Ba5Nd8Mn4O21 (I4/m) was studied in r2SCAN+U shifted to the HSE06 gap, where its refractive index at long wavelengths equals 2.02, its electronic permittivity equals 4.08, its refractive index at 589 nm equals 2.07, its birefringence at long wavelengths equals 0.030, its birefringence at 589 nm equals 0.033 and its Abbe number equals 31.
Rb₄FeS₄ (#137) was studied in r2SCAN+rVV10 shifted to the HSE06 gap, where its refractive index at long wavelengths equals 2.31, its electronic permittivity equals 5.33, its refractive index at 589 nm equals 2.01, its birefringence at long wavelengths equals 0.258, its birefringence at 589 nm equals 0.114 and its onset of direct absorption at 1 per μm equals 0.83 eV.
C₆H₁₆I₂N₂Pt (#15) was studied in r2SCAN+rVV10 shifted to the HSE06 gap, where its refractive index at long wavelengths equals 1.86, its electronic permittivity equals 3.47, its refractive index at 589 nm equals 1.92, its birefringence at long wavelengths equals 0.179, its birefringence at 589 nm equals 0.219 and its Abbe number equals 21.
Within r2SCAN shifted to the HSE06 gap, Ag₂MgGeS₄ (#82) is found to have a refractive index at long wavelengths of 2.35, an electronic permittivity of 5.51, a refractive index at 589 nm of 2.51, a birefringence at long wavelengths of 0.042, a birefringence at 589 nm of 0.034 and an onset of direct absorption at 1 per μm of 2.54 eV.
KCd2RhF8 (P2/m) was studied in r2SCAN shifted to the HSE06 gap, where its refractive index at long wavelengths equals 1.58, its electronic permittivity equals 2.51, its refractive index at 589 nm equals 1.60, its birefringence at long wavelengths equals 0.034, its birefringence at 589 nm equals 0.037 and its Abbe number equals 45.
Na₂LaBiSe₄ (#10) was studied in r2SCAN shifted to the HSE06 gap + SOC, where its refractive index at long wavelengths equals 2.82, its electronic permittivity equals 7.93, its refractive index at 589 nm equals 3.50, its birefringence at long wavelengths equals 0.242, its birefringence at 589 nm equals 0.580 and its onset of direct absorption at 1 per μm equals 2.07 eV.
Within r2SCAN+rVV10 shifted to the HSE06 gap, C₁₃H₂₀O₅ (#4) is found to have a refractive index at long wavelengths of 1.59, an electronic permittivity of 2.53, a refractive index at 589 nm of 1.60, a birefringence at long wavelengths of 0.051, a birefringence at 589 nm of 0.054 and a Abbe number of 71.
K2CaP2O6 (C2/m) was studied in r2SCAN shifted to the HSE06 gap, where its refractive index at long wavelengths equals 1.64, its electronic permittivity equals 2.68, its refractive index at 589 nm equals 1.65, its birefringence at long wavelengths equals 0.011, its birefringence at 589 nm equals 0.010 and its Abbe number equals 60.
Within r2SCAN shifted to the HSE06 gap, La2MgO4 (Cmce) is found to have a refractive index at long wavelengths of 2.03, an electronic permittivity of 4.12, a refractive index at 589 nm of 2.07, a birefringence at long wavelengths of 0.097, a birefringence at 589 nm of 0.102 and a Abbe number of 38.
Pt₂SnSe₆ (#12) was studied in r2SCAN+rVV10 shifted to the HSE06 gap, where its refractive index at long wavelengths equals 3.61, its electronic permittivity equals 13.0, its refractive index at 589 nm equals 5.10, its birefringence at long wavelengths equals 0.380, its birefringence at 589 nm equals 0.845 and its onset of direct absorption at 1 per μm equals 1.61 eV.
Li4PmTm3Se8 (R-3m) was studied in r2SCAN shifted to the HSE06 gap, where its refractive index at long wavelengths equals 2.47, its electronic permittivity equals 6.12, its refractive index at 589 nm equals 2.65, its birefringence at long wavelengths equals 0.112, its birefringence at 589 nm equals 0.155 and its onset of direct absorption at 1 per μm equals 3.41 eV.
CuMnAu₂O₆ (#15) was studied in r2SCAN+U shifted to the HSE06 gap, where its refractive index at long wavelengths equals 3.46, its electronic permittivity equals 11.9, its refractive index at 589 nm equals 3.05, its birefringence at long wavelengths equals 0.453, its birefringence at 589 nm equals 1.136 and its onset of direct absorption at 1 per μm equals 1.12 eV.